r2SCAN predicts that a Zn atom (bonded to 4 O; 3.98 Å from the defect) at an O vacancy holding two H (charge +2; as one H on metal and a hydroxyl; the missing O was bonded to 3 In and 1 Zn; nearest metals In at 2.0 Å, In at 2.5 Å, In at 2.6 Å, Zn at 2.6 Å and In at 3.6 Å) in amorphous phase of In-Ga-Zn-O with 5:1:3 cation stoichiometry (remark: such values missed their lab check; a learned potential made the glass) has a QCC C_Q for Zn-67 of 18.5 MHz and an asymmetry ηQ of the quadrupole coupling tensor of 0.11.
r2SCAN gives the V_O+H complex in a-GaZnO with Ga:Zn = 1:1 (charge: 0, H–Ga bond: 1.64 Å, H–Zn bond: 1.96 Å, nearest O to H: 2.82 Å) (remark: a learned potential made the glass) a Bader charge on H of -0.44 e.
PBE0-D3(BJ)//ωB97X-D3(BJ) predicts that the gas-phase dissociation ZnEt2(PMe3) → ZnEt2 + PMe3 (remark: not checked against measurements) has a bond strength (BDE, 0 K) of 0.41 eV.
r²SCAN-D4//ωB97X-D3(BJ) gives the V⁻ + Br channel of DEA to gaseous VBr (remark: not checked against measurements; includes a large, rough spin-orbit shift) a minimum energy thermochemically required for the reaction at 0 K of 3.44 eV.
HSE06 predicts that an O vacancy plus added NH near the interface between amorphous Al₂O₃ and the amorphous InGaZnO₄ beneath it (d_int = 0.6 Å (in a-Al₂O₃, from interface #1)) (remark: one site in one model; the passivant doesn't stay bonded at the defect; this method missed its lab check) has an isotropic 14N hyperfine splitting constant of the atom bearing the most spin density, in the +1 charge state of 19.2 MHz.
rev-vdW-DF2 gives gaseous Re(C5H5)(CO)3 (from the crystal with space group P21/c, 4 formula units per primitive cell, hypothetical packing copied from the Mn analogue) a total dipole moment μ_tot of 5.15 D and a mean distance between bonded rhenium and carbon atoms of 2.171 Å.
HSE06-D3(BJ) on r²SCAN+rVV10 geometries predicts that an antiparallel-stacked SnS₂ bilayer in the AbC AcB configuration (sites labeled bottom to top, uppercase for anions and lowercase for cations) (remark: not checked against measurements) has a potential step (top vacuum minus bottom vacuum) of 5.6 mV.
LAK on r²SCAN geometries predicts that an In atom (bonded to 4 O; 3.51 Å from the defect) at interstitial H (charge -1; as H on metal; nearest metals In at 1.7 Å, Ga at 1.9 Å, Ga at 2.9 Å, In at 3.4 Å and In at 3.5 Å) in amorphous InGaZnO4 (remark: such values missed their lab check, which had only other elements; a learned potential made the glass; usually not the lowest form at this charge) has a C_Q(¹¹⁵In) of 253 MHz.
r²SCAN-D4//ωB97X-D3(BJ) gives the gas-phase ion-pair formation e⁻ + Fe(OH)2 → Fe(OH)⁺ + OH⁻ + e⁻ (remark: not checked against measurements) a minimum energy thermochemically required for the reaction at 0 K of 10.55 eV.
harmonic transition-state theory on rev-vdW-DF2 predicts that the reaction CNH* → NH* + C* on Si-terminated MnP-type RhSi(011) (axes b < a < c) (remark: this method missed its lab check on barriers; the barrier may be too low, as DFT didn't follow the whole path) has a log10 kf(200 °C) in s⁻¹ of -11.4, a log10 kf(300 °C) in s⁻¹ of -7.1, a log10 kf(400 °C) in s⁻¹ of -4.0 and a base-10 logarithm of the per-site reverse rate constant in s⁻¹ at 300 °C and unit coverages of 4.2.
LC-ωPBE-D3(BJ)/SMD//B3LYP-D4 predicts that the aqueous process yielding SiF₃(OP(O)(OH)₂) + Si(OH)₄ from H₃PO₄ + Si(OH)₃(OSiF₃) (purely implicit solvation in pure water, undissociated molecules at 1 M) (remark: checked against only a few measurements) has a free-energy change ΔG from reactants to products at 25 °C of 24.0 kJ/mol.
LAK on r²SCAN geometries gives an O atom (bonded to 2 In and 1 Ga at 1.85 to 2.25 Å) in non-crystalline In-Ga oxide of metal composition In:Ga = 2:1 (defect-free, melt-quenched sample 1) (remark: such values missed their lab check; a learned potential made the glass) a ¹⁷O quadrupolar coupling constant C_Q of -2.32 MHz.
r²SCAN-D4//ωB97X-D3(BJ) gives the gas-phase ion-pair formation e⁻ + AlMe2(StBu) → AlMe2⁺ + StBu⁻ + e⁻ (remark: not checked against measurements) a minimum energy thermochemically required for the reaction at 0 K of 8.13 eV.
HISS gives interstitial O in amorphous In-Ga-Zn oxide (In:Ga:Zn = 1:2:1) (at a site where it rests at charge 0 as a peroxide ion, with O bonded to Ga at 1.89 Å, Zn at 2.09 Å, and O bonded to Zn at 2.03 Å, In at 2.16 Å) (remark: a learned potential made the glass; not checked against measurements, and a related check on crystals missed; one site in one model) a (0/-2) defect level below the bottom of the conduction band of 1.49 eV and a (0/-2) defect level above the top of the valence band of 2.31 eV.
rev-vdW-DF2//r²SCAN+rVV10 gives an InP(110) slab with 0.7 HCl per nm² adsorbed on its originally bare surface (1.47 nm² slab cell) (remark: r2SCAN+rVV10 missed its lab check on level shifts) a modification-induced vacuum level shift, measured against the potential deep inside the slab of 0.29 eV.
HSE06 ΔSCF gives a C atom (bonded to 1 C at 1.69 Å and 3 Si at 1.91 to 1.96 Å; bonded to the added C; 6.3 Å into the 4H-SiC from the interface at the Si face (0001) of 4H-SiC) at C on Si's site (charge 0; 5.8 Å into the 4H-SiC from the interface at the Si face (0001) of 4H-SiC) in a stack of nitrided SiO2 on the polar faces of 4H-SiC (remark: atoms' shifts narrowly missed their lab check; one small model of the interface) a C 1s BE shift vs. the same atom without the defect of 0.65 eV.